CrSbCl (space group P3m1, #156) | LDA (remark: not the ground state) | density of states within about 0.2 eV of the Fermi energy 0.886 states/eV per atom | mean Fermi speed 2.259 10⁵ m/s | degree of spin polarisation around E_F 65.43 % | maximum local spin moment 3.185 μ_B
Ti₂NbN₃ (space group Immm, #71) | PBE | density of states within about 0.2 eV of the Fermi energy 0.442 states/eV per atom
FeCoB₂ (space group I4̄m2, #119), under biaxial strain of -2.25% in the (001) plane | LDA | density of states within about 0.2 eV of the Fermi energy 0.609 states/eV per atom | degree of spin polarisation around E_F -39.75 % | maximum local spin moment 1.360 μ_B
Ni₃Ag₃Sn₂ (space group Pm, #6), under biaxial strain of +2% in the (001) plane | PBEsol | density of states within about 0.2 eV of the Fermi energy 0.529 states/eV per atom | strain energy per atom 7.327 meV atom⁻¹ | direction-averaged in-plane stress σ_ip (positive for tension) 3.791 GPa
Ru2Co4NiPt (space group P2/m), +3% biaxial strain in the (010) plane | PBE | density of states within about 0.2 eV of the Fermi energy 1.404 states/eV per atom | degree of spin polarisation around E_F -31.75 % | maximum local spin moment 1.915 μ_B | strain energy per atom 23.49 meV atom⁻¹ | direction-averaged in-plane stress σ_ip (positive for tension) 10.11 GPa
RuNi (space group Cmmm, #65) | PBE | density of states within about 0.2 eV of the Fermi energy 1.841 states/eV per atom | mean Fermi speed 2.773 10⁵ m/s | degree of spin polarisation around E_F -8.42 % | maximum local spin moment 0.088 μ_B
CaV₂As₂ (space group P3̄m1, #164), under biaxial strain of -0.75% in the (0001) plane | LDA | density of states within about 0.2 eV of the Fermi energy 0.444 states/eV per atom | strain energy per atom 1.306 meV atom⁻¹ | direction-averaged in-plane stress σ_ip (positive for tension) -1.594 GPa
TaNbN₂ (space group P6̄m2, #187) | PBE | density of states within about 0.2 eV of the Fermi energy 0.538 states/eV per atom
Au₃Cl₂Br (space group Immm, #71) | PBEsol | density of states within about 0.2 eV of the Fermi energy 0.351 states/eV per atom
TaIr₃ (space group Pm3̄m, #221), in the unit cell of FeIr₃ | r²SCAN+rVV10 | density of states within about 0.2 eV of the Fermi energy 0.279 states/eV per atom | mean Fermi speed 7.317 10⁵ m/s | polycrystalline shear modulus in the Voigt-Reuss-Hill approximation 291.3 GPa | Young's modulus E in the Hill approximation 730.1 GPa | C11 774.7 GPa | C12 351.9 GPa
Nb2TiC3 (space group Immm) | r²SCAN | density of states within about 0.2 eV of the Fermi energy 0.313 states/eV per atom
NiFe (space group Pm3̄m, #221), in the unit cell of NiZn | LAK | density of states within about 0.2 eV of the Fermi energy 1.456 states/eV per atom | mean Fermi speed 2.845 10⁵ m/s | degree of spin polarisation around E_F -80.61 % | maximum local spin moment 3.262 μ_B; vs measured: unstrained Fe0.5Ni0.5 (alloy, Fm-3m): ordered moment 2.54 μB (single crystal, for Fe, 300 K, disordered, neutron scattering)
MnRh3B2C2 (space group P-6m2), -2.4% uniaxial strain along [0001] | LDA | density of states within about 0.2 eV of the Fermi energy 0.286 states/eV per atom | strain energy per atom 1.952 meV atom⁻¹ | stress along the uniaxial loading direction (positive for tension) -2.528 GPa
SrMnOTe (space group Cmcm, #63) | r²SCAN | density of states within about 0.2 eV of the Fermi energy 0.262 states/eV per atom | degree of spin polarisation around E_F -15.22 % | maximum local spin moment 3.302 μ_B
LiNiO₂ (space group P4/mmm, #123) | PBE | density of states within about 0.2 eV of the Fermi energy 0.715 states/eV per atom | mean Fermi speed 3.419 10⁵ m/s | degree of spin polarisation around E_F -6.68 % | maximum local spin moment 0.094 μ_B
WC-type TaN, uniaxial strain ε = +0.8% along [11̄00] | revPBE | density of states within about 0.2 eV of the Fermi energy 0.033 states/eV per atom | strain energy per atom 1.141 meV atom⁻¹ | stress along the uniaxial loading direction (positive for tension) 4.329 GPa
In₃GaS₄ (space group Cmmm, #65) | PBEsol | density of states within about 0.2 eV of the Fermi energy 0.344 states/eV per atom
AuSn₈Sb (space group C222, #21), under biaxial strain of +0.75% in the (001) plane | PBEsol | density of states within about 0.2 eV of the Fermi energy 0.472 states/eV per atom | strain energy per atom 0.942 meV atom⁻¹ | direction-averaged in-plane stress σ_ip (positive for tension) 0.538 GPa
PtVSi (space group P6₃/mmc, #194) | rSCAN | density of states within about 0.2 eV of the Fermi energy 0.594 states/eV per atom | degree of spin polarisation around E_F 40.59 % | maximum local spin moment 2.044 μ_B
Pt3Cu (space group P-6m2), on the lattice of Co3Cu | r²SCAN | density of states within about 0.2 eV of the Fermi energy 0.635 states/eV per atom | mean Fermi speed 6.831 10⁵ m/s
Cs₂LiAsI₆ (space group P4/mmm, #123), biaxially strained by +3% in the (001) plane, cell otherwise fixed | PBEsol | density of states within about 0.2 eV of the Fermi energy 0.392 states/eV per atom | strain energy per atom 9.193 meV atom⁻¹ | direction-averaged in-plane stress σ_ip (positive for tension) 1.203 GPa
rock salt LuS (space group Fm3̄m, #225), under biaxial strain of -1% in the (110) plane | AM05+SOC (remark: doubtful: the k-mesh, or the interpolation on it, may be too coarse) | density of states within about 0.2 eV of the Fermi energy 0.392 states/eV per atom | mean Fermi speed 9.567 10⁵ m/s
Li₂Sn₂C₃ (space group R3m, #160) | PBE | density of states within about 0.2 eV of the Fermi energy 0.346 states/eV per atom
RhAgCu₄ (space group R3̄m, #166) | PBEsol (remark: doubtful) | density of states within about 0.2 eV of the Fermi energy 0.704 states/eV per atom